Relaxed structures from a DFT study of these cases:
- the (10-15)[1-210] symmetric tilt grain boundary in hcp Ru; pulled along its normal at 0 K with the lateral lattice held, 60-site bicrystal 2.7 Å across at its narrowest with boundaries 12 Å apart
- a perfect crystal of hcp Ru; pulled normal to (10-15) at 0 K with the lateral lattice held and no shear, in its smallest cell

They can include metastable forms, forms that only their symmetry keeps from distorting, and reference structures, such as a clean host or a free molecule. Many lattices were held, and may come from another functional. Learned potentials proposed many of the starting structures, and made any amorphous part.

A periodic cell (60 Ru atoms), relaxed in RPBE with the lattice held, which leaves a tensile stress of 25.1 GPa along z:
60
Lattice="2.7352 0 0 -1.3676 12.6041 0 0 0 27.045" pbc="T T T"
Ru 0.675 5.525 0.937
Ru -0.692 11.198 0.975
Ru 2.044 0.818 1.84
Ru -0.692 7.562 1.949
Ru 0.676 3.07 2.752
Ru 0.676 9.834 2.82
Ru 2.043 5.352 3.306
Ru -0.691 12.017 3.765
Ru 0.677 7.589 4.337
Ru 2.043 1.66 4.486
Ru -0.691 9.813 5.228
Ru 0.676 3.9 5.33
Ru 0.677 12.065 6.08
Ru 2.044 6.117 6.165
Ru 0.677 1.674 6.976
Ru 0.677 8.362 7.021
Ru 2.045 3.917 7.771
Ru -0.69 10.548 7.98
Ru 0.678 6.148 8.597
Ru 2.045 0.212 8.814
Ru -0.69 8.329 9.571
Ru 0.677 2.472 9.655
Ru 0.678 10.602 10.34
Ru 2.046 4.707 10.448
Ru 0.678 0.266 11.222
Ru 0.677 6.955 11.444
Ru 2.045 2.531 11.991
Ru -0.69 9.163 12.104
Ru 0.677 4.773 12.849
Ru 0.678 11.385 13.007
Ru 2.051 1.404 14.497
Ru 0.683 7.077 14.462
Ru -0.686 11.782 15.362
Ru 2.05 5.039 15.472
Ru 0.682 2.766 16.342
Ru 0.682 9.531 16.275
Ru -0.685 7.249 16.83
Ru 2.049 0.584 17.287
Ru 0.682 5.012 17.86
Ru -0.685 10.941 18.008
Ru 2.05 2.789 18.751
Ru 0.683 8.701 18.853
Ru 0.681 0.536 19.603
Ru -0.684 6.485 19.688
Ru 0.681 4.239 20.544
Ru 0.682 10.928 20.499
Ru -0.686 8.684 21.295
Ru 2.05 2.054 21.504
Ru 0.681 6.452 22.119
Ru -0.686 12.39 22.335
Ru 2.049 4.273 23.095
Ru 0.682 10.13 23.178
Ru 0.681 2 23.863
Ru -0.686 7.894 23.97
Ru 0.68 12.336 24.743
Ru 0.681 5.647 24.97
Ru -0.686 10.071 25.514
Ru 2.049 3.437 25.628
Ru 0.681 7.829 26.372
Ru 0.68 1.216 26.529

A periodic cell (2 Ru atoms), relaxed in r2SCAN with the lattice held, which leaves a tensile stress of 0.1 GPa along z:
2
Lattice="1.3541 2.2039 0.8022 -2.7082 0 0 0 -1.4602 4.0112" pbc="T T T"
Ru -1.355 0.369 1.27
Ru 0.001 0.375 3.544

A periodic cell (2 Ru atoms), relaxed in r2SCAN with the lattice held, which leaves a tensile stress of 17.8 GPa along z:
2
Lattice="1.3541 2.2039 0.8263 -2.7082 0 0 0 -1.4602 4.1316" pbc="T T T"
Ru -1.355 0.369 1.308
Ru 0.001 0.375 3.65

A periodic cell (2 Ru atoms), relaxed in r2SCAN with the lattice held, which leaves a tensile stress of 31.3 GPa along z:
2
Lattice="1.3541 2.2039 0.8504 -2.7082 0 0 0 -1.4602 4.2519" pbc="T T T"
Ru -1.355 0.37 1.347
Ru 0.001 0.373 3.755

A periodic cell (2 Ru atoms), relaxed in r2SCAN with the lattice held, which leaves a tensile stress of 40.9 GPa along z:
2
Lattice="1.3541 2.2039 0.8744 -2.7082 0 0 0 -1.4602 4.3722" pbc="T T T"
Ru -1.355 0.374 1.391
Ru 0.001 0.37 3.855

A periodic cell (2 Ru atoms), relaxed in r2SCAN with the lattice held, which leaves a tensile stress of 43.9 GPa along z:
2
Lattice="1.3541 2.2039 0.8985 -2.7082 0 0 0 -1.4602 4.4926" pbc="T T T"
Ru -1.354 0.38 1.486
Ru 0 0.364 3.906

A periodic cell (2 Ru atoms), relaxed in r2SCAN with the lattice held, which leaves a tensile stress of 38.1 GPa along z:
2
Lattice="1.3541 2.2039 0.9226 -2.7082 0 0 0 -1.4602 4.6129" pbc="T T T"
Ru -1.354 0.384 1.606
Ru 0 0.36 3.93

A periodic cell (2 Ru atoms), relaxed in r2SCAN with the lattice held, which leaves a tensile stress of 34.4 GPa along z:
2
Lattice="1.3541 2.2039 0.9466 -2.7082 0 0 0 -1.4602 4.7332" pbc="T T T"
Ru -1.354 0.391 1.699
Ru 0 0.353 3.981

A periodic cell (2 Ru atoms), relaxed in r2SCAN with the lattice held, which leaves a tensile stress of 40.2 GPa along z:
2
Lattice="1.3541 2.2039 0.9105 -2.7082 0 0 0 -1.4602 4.5527" pbc="T T T"
Ru -1.354 0.381 1.555
Ru 0 0.363 3.908

A periodic cell (2 Ru atoms), relaxed in r2SCAN with the lattice held, which leaves a tensile stress of 42.1 GPa along z:
2
Lattice="1.3541 2.2039 0.9045 -2.7082 0 0 0 -1.4602 4.5227" pbc="T T T"
Ru -1.354 0.379 1.523
Ru 0 0.364 3.905

A periodic cell (2 Ru atoms), relaxed in PBEsol with the lattice held, which leaves a compressive stress of 0.3 GPa along z:
2
Lattice="1.3462 2.1911 0.7976 -2.6925 0 0 0 -1.4517 3.988" pbc="T T T"
Ru -1.347 0.367 1.263
Ru 0.001 0.373 3.523

A periodic cell (2 Ru atoms), relaxed in PBEsol with the lattice held, which leaves a tensile stress of 18.1 GPa along z:
2
Lattice="1.3462 2.1911 0.8215 -2.6925 0 0 0 -1.4517 4.1076" pbc="T T T"
Ru -1.347 0.367 1.301
Ru 0.001 0.373 3.629

A periodic cell (2 Ru atoms), relaxed in PBEsol with the lattice held, which leaves a tensile stress of 32.1 GPa along z:
2
Lattice="1.3462 2.1911 0.8455 -2.6925 0 0 0 -1.4517 4.2273" pbc="T T T"
Ru -1.347 0.368 1.339
Ru 0.001 0.371 3.734

A periodic cell (2 Ru atoms), relaxed in PBEsol with the lattice held, which leaves a tensile stress of 42.0 GPa along z:
2
Lattice="1.3462 2.1911 0.8694 -2.6925 0 0 0 -1.4517 4.3469" pbc="T T T"
Ru -1.347 0.372 1.382
Ru 0 0.368 3.834

A periodic cell (2 Ru atoms), relaxed in PBEsol with the lattice held, which leaves a tensile stress of 46.7 GPa along z:
2
Lattice="1.3462 2.1911 0.8933 -2.6925 0 0 0 -1.4517 4.4666" pbc="T T T"
Ru -1.346 0.379 1.462
Ru 0 0.361 3.898

A periodic cell (2 Ru atoms), relaxed in PBEsol with the lattice held, which leaves a tensile stress of 41.1 GPa along z:
2
Lattice="1.3462 2.1911 0.9172 -2.6925 0 0 0 -1.4517 4.5862" pbc="T T T"
Ru -1.346 0.385 1.586
Ru 0 0.355 3.917

A periodic cell (2 Ru atoms), relaxed in PBEsol with the lattice held, which leaves a tensile stress of 37.6 GPa along z:
2
Lattice="1.3462 2.1911 0.9412 -2.6925 0 0 0 -1.4517 4.7058" pbc="T T T"
Ru -1.347 0.392 1.679
Ru 0 0.348 3.968

A periodic cell (2 Ru atoms), relaxed in PBEsol with the lattice held, which leaves a tensile stress of 34.6 GPa along z:
2
Lattice="1.3462 2.1911 0.9651 -2.6925 0 0 0 -1.4517 4.8255" pbc="T T T"
Ru -1.347 0.399 1.766
Ru 0 0.341 4.025

A periodic cell (2 Ru atoms), relaxed in PBEsol with the lattice held, which leaves a tensile stress of 43.8 GPa along z:
2
Lattice="1.3462 2.1911 0.9053 -2.6925 0 0 0 -1.4517 4.5264" pbc="T T T"
Ru -1.346 0.381 1.531
Ru 0 0.358 3.901

A periodic cell (2 Ru atoms), relaxed in PBEsol with the lattice held, which leaves a tensile stress of 45.4 GPa along z:
2
Lattice="1.3462 2.1911 0.8993 -2.6925 0 0 0 -1.4517 4.4965" pbc="T T T"
Ru -1.346 0.38 1.498
Ru 0 0.359 3.898

A periodic cell (2 Ru atoms), relaxed in RPBE with the lattice held, which leaves a tensile stress of 0.0 GPa along z:
2
Lattice="1.3676 2.2259 0.8103 -2.7352 0 0 0 -1.4747 4.0513" pbc="T T T"
Ru -1.369 0.373 1.283
Ru 0.001 0.379 3.579

A periodic cell (2 Ru atoms), relaxed in RPBE with the lattice held, which leaves a tensile stress of 15.7 GPa along z:
2
Lattice="1.3676 2.2259 0.8346 -2.7352 0 0 0 -1.4747 4.1728" pbc="T T T"
Ru -1.369 0.373 1.321
Ru 0.001 0.379 3.686

A periodic cell (2 Ru atoms), relaxed in RPBE with the lattice held, which leaves a tensile stress of 27.5 GPa along z:
2
Lattice="1.3676 2.2259 0.8589 -2.7352 0 0 0 -1.4747 4.2944" pbc="T T T"
Ru -1.369 0.374 1.36
Ru 0.001 0.377 3.793

A periodic cell (2 Ru atoms), relaxed in RPBE with the lattice held, which leaves a tensile stress of 35.9 GPa along z:
2
Lattice="1.3676 2.2259 0.8832 -2.7352 0 0 0 -1.4747 4.4159" pbc="T T T"
Ru -1.368 0.378 1.406
Ru 0 0.373 3.893

A periodic cell (2 Ru atoms), relaxed in RPBE with the lattice held, which leaves a tensile stress of 37.9 GPa along z:
2
Lattice="1.3676 2.2259 0.9075 -2.7352 0 0 0 -1.4747 4.5374" pbc="T T T"
Ru -1.368 0.383 1.507
Ru 0 0.368 3.938

A periodic cell (2 Ru atoms), relaxed in RPBE with the lattice held, which leaves a tensile stress of 33.2 GPa along z:
2
Lattice="1.3676 2.2259 0.9318 -2.7352 0 0 0 -1.4747 4.659" pbc="T T T"
Ru -1.368 0.388 1.623
Ru 0 0.363 3.967

A periodic cell (2 Ru atoms), relaxed in RPBE with the lattice held, which leaves a tensile stress of 30.2 GPa along z:
2
Lattice="1.3676 2.2259 0.9561 -2.7352 0 0 0 -1.4747 4.7805" pbc="T T T"
Ru -1.368 0.395 1.716
Ru 0 0.356 4.021

A periodic cell (2 Ru atoms), relaxed in RPBE with the lattice held, which leaves a tensile stress of 35.2 GPa along z:
2
Lattice="1.3676 2.2259 0.9196 -2.7352 0 0 0 -1.4747 4.5982" pbc="T T T"
Ru -1.368 0.385 1.572
Ru 0 0.366 3.946

A periodic cell (2 Ru atoms), relaxed in RPBE with the lattice held, which leaves a tensile stress of 36.5 GPa along z:
2
Lattice="1.3676 2.2259 0.9136 -2.7352 0 0 0 -1.4747 4.5678" pbc="T T T"
Ru -1.368 0.385 1.542
Ru 0 0.366 3.94
